Computed values

At the rev-vdW-DF2//r2SCAN+rVV10 level, the reaction O-H* + MoCl5 → O-MoCl4* + HCl at a full inhibitor layer of acetylacetone (enol) (bound by Hacac + OH* → C5H7O2* + H2O; 3.3 per nm²), less one molecule per cell, on amorphous HfO$_2$ film surface with an areal OH density of 6.7/nm² (1.19 nm² periodic slab model) (remark: not checked against measurements; one patch of a glass that a learned potential made) shows a transition-state energy (relative to the separated reactants) of 0.07 eV, an activation barrier (from the adsorbed state) of 0.79 eV, a shift of the transition-state energy by the inhibitor (inhibited less uninhibited surface, each at its best site) of 1.71 eV, a reaction energy (from the separated reactants to the adsorbed products) of -0.96 eV and a reaction energy (from the separated reactants to the separated products) of -0.96 eV.
At the DFT-r2SCAN level, interstitial F in a stack of orthorhombic Hf0.5Zr0.5O2 between TiN(111) electrodes with 5.6 more O per nm² (2.4 Å from the outermost atomic plane of the electrode at interface 1, 6.3×10¹³ cm⁻²) (remark: one site in one model) shows a number of Bader electrons that the electrode gains from the defect of -0.36, a length of the F atom's shortest bond, to Hf of 2.14 Å and a Bader charge of the F atom of -0.80 e.
At the RPBE ΔSCF on r2SCAN+rVV10 geometries level, a Zn atom (bonded to 2 C) of gaseous diethylzinc (ZnEt2) (in the isolated-molecule limit) (remark: its lab check passed, but lacked some of these elements) shows a core-level Zn 2p3/2 binding-energy shift (relative to Zn bonded to 2 C in gaseous ZnMe2) of -0.28 eV.
At the LC-ωPBE-D3(BJ)/SMD//B3LYP-D4 level, the aqueous cleavage of the Ge-Ge bond of Ge(GeH3)(OH)2-GeH3 (a cluster model of germanium) by water (3 further explicit waters, in pure water, associative path) (remark: this method missed its lab check; ωB97M-V's barriers for Ge and SiGe are far above those from measured etch rates) shows a Gibbs energy barrier at 25 °C (largest rise from the reactants or any minimum reached first) of 149.9 kJ/mol and a log10 of the Eyring rate per bond in s⁻¹ (25 °C, in pure water) of -13.5.
According to DFT-HSE06, O substituting for N in beta-Si$_3$N$_4$ (charge -2, spin 1/2, on the N site with 3 Si at a mean 1.74 Å, about C1 symmetry, nucleus: Si with 4 N at 1.71 to 1.74 Å, 5.1 Å from the atom with the most spin) (remark: this charge is never the stable one; the isotropic part lacks core polarization) has an isotropic ²⁹Si hyperfine coupling a of -29.3 MHz and an axial ²⁹Si hyperfine coupling b (A∥ = a + 2b) of -1.55 MHz.
At the DFT-PBEsol level, the band of the Ge-H stretch of GeH bonded to Si (one mode per cell) at the reacting site after the step GeH3* → GeH* + H2(g) (at two bonded surface atoms (Si-GeH3 and Si-H)) on otherwise H-covered Si(110) (1.3 nm² cell) (remark: the product may have lower forms) shows a harmonic wavenumber of 1864 cm-1.
At the DFT-HSE06 level, a Si vacancy in zircon (ZrSiO$_4$) (lowest-energy configuration for each charge state) (remark: a doubtful state; the supercell may bias an open shell's anisotropy; not checked against measurements) shows a lowest principal value of the elastic dipole (positive if it expands the crystal) (charge -1, Fermi level at the valence band top) of -2.0 eV, a middle principal value of the elastic dipole (positive if it expands the crystal) (charge -1, Fermi level at the valence band top) of 7.7 eV and a highest principal value of the elastic dipole (positive if it expands the crystal) (charge -1, Fermi level at the valence band top) of 13.6 eV.
According to r2SCAN + Boltzmann transport, bcc W(100) with one surface W vacancy per cell (161 Å² surface cell) (remark: this method missed its lab check; the bare face reconstructs in this cell) has a diffuseness 1 - p of electron scattering (share of drift momentum lost, 0 if specular) of 0.642, an added resistivity times thickness per surface of a thick film of 12.49 μΩ cm nm, a diffuse-scattering cross-section per defect of 34.4 Å² and a rise in resistivity times thickness over the clean surface's, scaled to one defect per nm² of 6.70 μΩ cm nm.
At the harmonic transition-state theory on rev-vdW-DF2 level, SiH$_3$SiH$_2$SiH$_2$* → SiH$_3$SiH$_2$* + SiH$_2$* on the Si-terminated ZrSi$_2$(021) surface (c < a < b) (remark: this method missed its lab check on barriers) shows a log10 of the forward rate constant in s⁻¹ (200 °C) of 7.4, a log10 of the forward rate constant in s⁻¹ (300 °C) of 8.4, a log10 of the forward rate constant in s⁻¹ (400 °C) of 9.1 and a log10 of the backward rate constant in s⁻¹ (300 °C, per site at unit coverages) of 3.4.
According to transition-state theory on r2SCAN+rVV10, a single Ag adatom on a pseudomorphic Ag overlayer one atomic layer thick on Mo(110) (remark: not checked against measurements; the clean slab's structure differs between functionals; the added element's arrangement is assumed) has a rate per path of hopping in the easiest direction (25 °C) of 2.9e+08 s⁻¹, a rate per path of hopping in the easiest direction (100 °C) of 1.6e+09 s⁻¹, a rate per path of hopping in the easiest direction (250 °C) of 1.1e+10 s⁻¹ and a rate per path of hopping in the easiest direction (400 °C) of 3.4e+10 s⁻¹.
According to harmonic transition-state theory on rev-vdW-DF2, the reaction N2H4* → NH2NH* + H* on Mo/N-terminated β-Mo2N(001) (remark: this method missed its lab check on barriers) has a log10 of the forward rate constant in s⁻¹ (200 °C) of 9.0, a log10 of the forward rate constant in s⁻¹ (300 °C) of 9.7, a log10 of the forward rate constant in s⁻¹ (400 °C) of 10.2, a log10 of the backward rate constant in s⁻¹ (300 °C, per site at unit coverages) of 2.5 and a log10 of the reaction probability per collision from the gas (300 °C) of 0.0.
According to HSE06 on r2SCAN geometries, an In atom (bonded to 6 O at 2.09 to 2.42 Å) in amorphous phase of In-Ga-Zn-O with 10:1:1 cation stoichiometry (defect-free quenched configuration #1) (remark: such values missed their lab check, which had only other elements; a learned potential made the glass) has a quadrupole coupling C_Q of ¹¹⁵In of 121 MHz.
According to r2SCAN ΔSCF on r2SCAN+rVV10 geometries, a Ta atom (bonded to 5 O, and to O of the surface) of intact adsorbed Ta(OEt)5 on SiO$_2$(101) (α-cristobalite, single SiOH: 4.9 nm⁻²) (adsorption density 0.61 nm⁻²) (remark: not checked against measurements; less sure for a transition metal in a compound) has a core-level Ta 4f7/2 binding-energy shift (relative to Ta bonded to 5 O in gaseous Ta(OEt)5) of 0.27 eV, an initial-state part of the Ta 4f7/2 shift (relative to Ta bonded to 5 O in gaseous Ta(OEt)5) of 0.89 eV and a final-state (screening) part of the Ta 4f7/2 shift (relative to Ta bonded to 5 O in gaseous Ta(OEt)5) of -0.62 eV.
According to DFT-r2SCAN, P substituting for Al in monoclinic YAl$_3$N$_4$ [Cm, No. 8] (ordered compound, not a random alloy, Wyckoff site 2a, 4 × N at d$_{avg}$ = 1.96 Å) has a Bader charge of the P atom (defect charge +2) of 3.43 e, a Bader charge of the P atom (defect charge 0) of 1.96 e, a Bader charge of the P atom (defect charge -2) of 0.47 e and a Bader charge of the P atom (defect charge -3) of -0.15 e.
According to LAK with a full core hole on r2SCAN geometries, the mean spectrum of 8 random O atoms in amorphous phase of In-Ga-Zn-O with 2:1:1 cation stoichiometry (defect-free quenched configuration #3, spectral broadening 1 eV, measured ZnO peak used as the energy calibration standard) (remark: such values missed their lab check; a learned potential made the glass) has an onset of the O K-edge absorption (where the cross-section reaches 0.25 Mb) of 531.56 eV, a centroid of the O K-edge absorption (over 528 to 548 eV) of 538.32 eV, a peak energy of the O K-edge absorption (1st of 2 peaks) of 533.5 eV and a peak energy of the O K-edge absorption (2nd of 2 peaks) of 538.5 eV.
At the scalar-relativistic MP2 level, an isolated system of one neutral tellurium atom and one neutral thallium atom (lowest state found, E(AB) − E(A) − E(B)) (remark: not checked against measurements; lacks spin-orbit coupling, which matters here) shows an interaction energy (2 Å apart) of 2.459 eV, an interaction energy (2.2 Å apart) of -0.747 eV and an interaction energy (2.4 Å apart) of -2.003 eV.
At the LAK level, a stack of amorphous HfO2 and amorphous SiO2 between TiN(001) electrodes with 1.7 more O per nm² (interface 1 (with the amorphous HfO2)) (remark: one small model of the interface; the same calculation in HSE06 failed its lab check on electron barriers) shows a hole barrier from the Fermi level to the oxide's VBM of 3.49 eV.
According to r2SCAN+rVV10, Ta in place of Hf paired with N in place of O at the 180° domain wall on (010) in polar orthorhombic (Pca21) HfO2 (X$_2$^- mode keeps its sign across the DW, polar layers unshifted, q = 0, pair at (0, 0, 0) and (0.25, -0.25, 0.25) in the nonpolar reference cell, O_3c site, 1 pair/53 Å² of DW) has a shortest bond of Ta (at its best place at the wall) of 1.93 Å, a Bader charge of Ta (at its best place at the wall) of 2.94 e, a shortest bond of N (at its best place at the wall) of 1.95 Å, a Bader charge of N (at its best place at the wall) of -1.66 e, a shortest bond of Ta (in its preferred domain) of 1.91 Å and a Bader charge of Ta (in its preferred domain) of 2.92 e.
At the DFT-r2SCAN level, Si_i at the Si-core vacancy-type Frank partial dislocation in hexagonal SiC [P6$_3$mc, No. 186] (4H polytype, b = 1/4[0001], u = ⟨11-20⟩, stacking-fault plane (0001), lowest-energy core model found, linear defect density 1 per 12.3 Å) shows a distance of its best site from the core's centre (charge +1) of 0.7 Å and an excess Voronoi volume of its best site in the clean core (charge +1) of 8.9 %.
According to PBE0-D3(BJ)//ωB97X-D3(BJ), the gas-phase dissociative ionization e⁻ + RuMeCl2 → RuCl2⁺ + CH3 + 2 e⁻ (remark: not checked against measurements) has a thermochemical threshold energy at 0 K of 11.56 eV.
At the r2SCAN with semicore states level, an In atom (bonded to 6 O at 2.05 to 2.43 Å) in amorphous phase of In-Ga-Zn-O with 5:1:6 cation stoichiometry (defect-free quenched configuration #2) (remark: such values missed their lab check, which had only other elements; a learned potential made the glass) shows a quadrupole coupling C_Q of ¹¹⁵In of -253 MHz.
According to DFT-HSE06, a defect pair of the H interstitial and B substituting for Al in wurtzite AlN [P6$_3$mc, No. 186] (lowest-energy configuration for each charge state) (remark: not checked against measurements) has a lowest principal value of the elastic dipole (positive if it expands the crystal) (charge +1, Fermi level at the valence band top) of -12.7 eV, a middle principal value of the elastic dipole (positive if it expands the crystal) (charge +1, Fermi level at the valence band top) of -6.3 eV and a highest principal value of the elastic dipole (positive if it expands the crystal) (charge +1, Fermi level at the valence band top) of 5.7 eV.
According to RPBE//rev-vdW-DF2, CH$_3$CH$_2$CH$_2$CH$_2$(a) → CH$_3$CH$_2$CH$_2$CH(a) + H(a) on the Si-terminated (111) face of CoSi$_2$ has an activation barrier from the adsorbed reactant of 0.82 eV.
At the binary-encounter-Bethe (BEB) theory on Hartree-Fock orbitals with an ωB97M-V threshold level, gaseous CrOCl2 (name: dichlorooxochromium) (remark: not checked against measurements; its ionization threshold is unsure; Hartree-Fock's electronic state may differ from DFT's) shows a total electron-impact ionization cross section at 100 eV of 9.82 Å², a total electron-impact ionization cross section at 200 eV of 8.03 Å², a total electron-impact ionization cross section at 500 eV of 4.87 Å² and a total electron-impact ionization cross section at 1000 eV of 3.00 Å².